Simulation summary

SrCaSSe (space group R3m); AM05; calculated electronic band gap: 2.23 eV
CsAgAlF6 (space group C2), on the lattice of RbAgAlF6; r2SCAN (remark: without LO-TO splitting); highest phonon wavenumber at q = 0 (without LO–TO splitting): 633 cm^-1
Ni5Au (space group P4/mmm); MACE-MPA-0 (machine-learned potential); C44: 97.64 GPa; isotropic Poisson ratio (VRH): 0.338; polycrystalline longitudinal sound velocity: 5.035 km/s; shear sound speed (polycrystalline): 2.491 km/s; θD from elastic constants: 361.1 K
TiGe (space group Cmcm), on the lattice of ZrGe; PBEsol; lowest optical phonon frequency at Γ (imaginary shown as negative): 84.07 cm^-1
Ta2V3 (space group Fmmm); r2SCAN; atomic volume: 15.3 A^3/atom
Zn2Al (space group Fm-3m); HSE06; D(E) averaged from about 0.2 eV below to about 0.2 eV above EF: 0.299 states/eV per atom; mean carrier speed at the Fermi energy: 13.54 10⁵ m/s
In2MnMgF6 (space group Fm-3m); r2SCAN (remark: doubtful); hole conductivity effective mass (directional harmonic mean): 7.386 m_e
NaLiCu2S2 (space group Imm2); r2SCAN+D3(BJ); atomic volume: 15.8 A^3/atom
TiRuO3 (space group R-3); MACE-MPA-0 (machine-learned potential) (remark: doubtful: it relaxed to a cell whose proportions differ from the given one's by over 8%; without LO-TO splitting); highest phonon wavenumber at q = 0 (without LO–TO splitting): 548 cm^-1
VW2S4 (space group C2/m); optB88-vdW; D(E) averaged from about 0.2 eV below to about 0.2 eV above EF: 0.503 states/eV per atom; spin polarization around the Fermi energy: 4.69 %; highest spin moment of any atom: 2.030 Bohr magnetons
CdGaSbSe (space group R3m), -3% biaxial strain in the (0001) plane, other dimensions held; r2SCAN; strain-induced change in total energy: 22.50 meV atom⁻¹; mean in-plane stress (negative in compression): -4.263 GPa
Pt7Zn (space group Fm-3m); MS2 (remark: doubtful); D(E) averaged from about 0.2 eV below to about 0.2 eV above EF: 1.025 states/eV per atom
Cd2Be3S3Se2 (space group Imm2); HSEsol; atomic volume: 18.9 A^3/atom
B2 barium monotelluride, -0.5% biaxial strain in the (001) plane; HSE06; calculated electronic band gap: 1.48 eV
Al3GaC2O2 (space group Fmm2); SevenNet-l3i5 (machine-learned potential); bulk modulus K: 161 GPa
ZnHgTi2O6 (space group R3); r2SCAN+D3(BJ); average high-frequency dielectric constant: 5.829; n_avg (long-wavelength limit, mean over directions): 2.414; ne − no: -0.195
TaAlSi (space group P3212); r2SCAN; D(E) averaged from about 0.2 eV below to about 0.2 eV above EF: 0.409 states/eV per atom
MnFe2Co (space group I4/mmm); OFR2; D(E) averaged from about 0.2 eV below to about 0.2 eV above EF: 1.211 states/eV per atom; mean carrier speed at the Fermi energy: 2.896 10⁵ m/s; spin polarization around the Fermi energy: 9.36 %; highest spin moment of any atom: 1.738 Bohr magnetons
RbCsZn2As2 (space group P-3m1); TASK; conduction-band effective mass: 0.11 m_e
strontium metaphosphate (SrP2O6) (space group P-31m); r2SCAN (remark: without LO-TO splitting); highest phonon wavenumber at q = 0 (without LO–TO splitting): 918 cm^-1
NbPd6Ga (space group P4/mmm); HSE06; calculated electronic band gap: 0.00 eV
LaN2 (space group I4/mmm); HSE06; formation energy: -0.74 eV per atom
MgLaPtAu (space group R3m); r2SCAN; calculated electronic band gap: 0.00 eV
KTaAs2 (space group I-42d), -0.8% biaxial strain in the (001) plane; HSE06; lowest optical phonon frequency at Γ (imaginary shown as negative): 22.49 cm^-1